Simulation summary

ωB97M-V//ωB97X-D3(BJ) gives the breakup of free CF$_{3}$SO$_{3}$H⁺ into the OH⁺ fragment ion and its neutral partner CF$_{3}$SO$_{2}$ (parent molecule: trifluoromethanesulfonic acid) (remark: not checked against measurements) an energy change on dissociation at 0 K of 5.26 eV.
ωB97M-V//ωB97X-D3(BJ) gives the gas-phase dissociation SiMeEt⁺ → SiEt + CH3⁺ (remark: not checked against measurements) an energy change on dissociation at 0 K of 5.33 eV.
ωB97M-V//ωB97X-D3(BJ) predicts that the gas-phase dissociation AuMe2⁻ → AuMe⁻ + CH3 (remark: not checked against measurements) has an energy change on dissociation at 0 K of 3.24 eV.
ωB97M-V//ωB97X-D3(BJ) predicts that the gas-phase dissociation SeOCl2⁺ → SeCl2 + O⁺ (remark: not checked against measurements) has an energy change on dissociation at 0 K of 6.59 eV.
ωB97M-V//ωB97X-D3(BJ) predicts that the gas-phase dissociation Ir(allyl)(CO)2⁺ → Ir(CO)2⁺ + allyl (remark: not checked against measurements; a ground state's spin is unsure) has an energy change on dissociation at 0 K of 4.00 eV.
ωB97M-V//ωB97X-D3(BJ) predicts that the dissociation of gaseous SiHBr$_{3}$⁺ into SiHBr$_{2}$ and Br⁺ (remark: not checked against measurements) has an energy change on dissociation at 0 K of 5.26 eV.
ωB97M-V//ωB97X-D3(BJ) predicts that TeOCl⁻(g) → TeO(g) + Cl⁻(g) (remark: not checked against measurements; a ground state's spin is unsure) has an energy change on dissociation at 0 K of 1.20 eV.
ωB97M-V//ωB97X-D3(BJ) gives the gas-phase dissociation ZrCl(OMe)3⁻ → Zr(OMe)3⁻ + Cl (remark: not checked against measurements; the ion is at best metastable; a dipole-bound anion wouldn't show in this basis) an energy change on dissociation at 0 K of 4.92 eV.
ωB97M-V//ωB97X-D3(BJ) gives the gas-phase dissociation Et2S2⁺ → CH3CH2SSCH2CH2⁺ (rearranged) + H (parent molecule: diethyl disulfide) (remark: not checked against measurements) an energy change on dissociation at 0 K of 2.63 eV.
ωB97M-V//ωB97X-D3(BJ) gives the gas-phase dissociation FeCpH(CO)2⁺ → FeCp(CO)2 + H⁺ (remark: not checked against measurements) an energy change on dissociation at 0 K of 8.67 eV.
ωB97M-V//ωB97X-D3(BJ) predicts that the gas-phase dissociation SnMeCl3⁺ → SnMeCl2⁺ + Cl (remark: not checked against measurements) has an energy change on dissociation at 0 K of 1.11 eV.
ωB97M-V//ωB97X-D3(BJ) predicts that SiH$_{2}$ClI⁻(g) → SiH$_{2}$Cl⁻(g) + I(g) (remark: not checked against measurements) has an energy change on dissociation at 0 K of 1.96 eV.
ωB97M-V//ωB97X-D3(BJ) gives the gas-phase dissociation MoCp⁻ → Mo⁻ + Cp (remark: not checked against measurements) an energy change on dissociation at 0 K of 2.70 eV.
ωB97M-V//ωB97X-D3(BJ) predicts that the gas-phase dissociation Nb(NMe2)4⁻ → Nb(NMe2)3⁻ + NMe2 (remark: not checked against measurements; a ground state's spin is unsure; the ion is at best metastable) has an energy change on dissociation at 0 K of 3.11 eV.
ωB97M-V//ωB97X-D3(BJ) predicts that the gas-phase dissociation Se(NMe2)⁺ → Se⁺ + NMe2 (remark: not checked against measurements) has an energy change on dissociation at 0 K of 4.41 eV.
ωB97M-V//ωB97X-D3(BJ) predicts that Ge(O)H$_{2}$⁻(g) → GeH$_{2}$⁻(g) + O(g) (remark: not checked against measurements) has an energy change on dissociation at 0 K of 4.47 eV.
ωB97M-V//ωB97X-D3(BJ) gives the gas-phase dissociation ZnClI⁻ → ZnI + Cl⁻ (remark: not checked against measurements) an energy change on dissociation at 0 K of 1.97 eV.
ωB97M-V//ωB97X-D3(BJ) gives the gas-phase dissociation InMe(OH)⁺ → InMe + OH⁺ (remark: not checked against measurements) an energy change on dissociation at 0 K of 8.76 eV.
ωB97M-V//ωB97X-D3(BJ) predicts that the gas-phase dissociation MoO2Cl(NEt2)⁻ → MoO2Cl⁻ + NEt2 (remark: not checked against measurements; a ground state's spin is unsure) has an energy change on dissociation at 0 K of 2.78 eV.
ωB97M-V//ωB97X-D3(BJ) predicts that the gas-phase dissociation In(NMe2)⁺ → In + NMe2⁺ (remark: not checked against measurements; a ground state's spin is unsure; the ion is taken intact, though it has a lower isomer) has an energy change on dissociation at 0 K of 4.39 eV.
ωB97M-V//ωB97X-D3(BJ) predicts that the gas-phase I-loss channel [FeI(CO)$_{3}$]⁺ → [Fe(CO)$_{3}$]⁺ + I (remark: not checked against measurements; far from the other functionals; a ground state's spin is unsure) has an energy change on dissociation at 0 K of 1.59 eV.
ωB97M-V//ωB97X-D3(BJ) gives the gas-phase dissociation GeH3(OiPr)⁻ → GeH3⁻ + OiPr (remark: not checked against measurements; the ion is at best metastable) an energy change on dissociation at 0 K of 1.44 eV.
ωB97M-V//ωB97X-D3(BJ) gives the dissociation of gaseous CF$_{3}$OH⁺ into CF$_{2}$OH and F⁺ (parent molecule: trifluoromethanol) (remark: not checked against measurements) an energy change on dissociation at 0 K of 10.10 eV.
ωB97M-V//ωB97X-D3(BJ) predicts that the gas-phase dissociation RhCp(C2H4)⁻ → Rh(C2H4)⁻ + Cp (remark: not checked against measurements; spin-contaminated) has an energy change on dissociation at 0 K of 3.87 eV.
ωB97M-V//ωB97X-D3(BJ) gives the gas-phase dissociation MgMe(NH2)⁺ → Mg(NH2)⁺ + CH3 (remark: not checked against measurements) an energy change on dissociation at 0 K of 1.45 eV.
ωB97M-V//ωB97X-D3(BJ) predicts that the gas-phase Cl-loss channel [CF$_{2}$ClI]⁺ → [CF$_{2}$I]⁺ + Cl (remark: not checked against measurements) has an energy change on dissociation at 0 K of 1.42 eV.
ωB97M-V//ωB97X-D3(BJ) predicts that the gas-phase dissociation Hdmae⁺ → NMe2 + CH2CH2OH⁺ (rearranged) (parent molecule: 2-dimethylaminoethanol) (remark: not checked against measurements) has an energy change on dissociation at 0 K of 2.08 eV.
ωB97M-V//ωB97X-D3(BJ) predicts that the gas-phase dissociation WH2Cl⁺ → WH2 + Cl⁺ (remark: not checked against measurements) has an energy change on dissociation at 0 K of 9.07 eV.
ωB97M-V//ωB97X-D3(BJ) gives the gas-phase dissociation Et2S⁺ → CH3CH2SCH2⁺ + CH3 (parent molecule: diethyl sulfide) (remark: not checked against measurements) an energy change on dissociation at 0 K of 1.95 eV.
ωB97M-V//ωB97X-D3(BJ) gives the gas-phase dissociation OsMe2⁻ → OsMe⁻ + CH3 (remark: not checked against measurements; a ground state's spin is unsure) an energy change on dissociation at 0 K of 2.90 eV.
ωB97M-V//ωB97X-D3(BJ) predicts that the breakup of free AlH$_{3}$(PH$_{3}$)⁻ (a cluster of weakly interacting fragments) into the AlH$_{3}$⁻ anion and neutral PH$_{3}$ (remark: not checked against measurements) has an energy change on dissociation at 0 K of 0.40 eV.
ωB97M-V//ωB97X-D3(BJ) gives the gas-phase dissociation MoMeCl2⁺ → MoMeCl⁺ + Cl (remark: not checked against measurements) an energy change on dissociation at 0 K of 3.59 eV.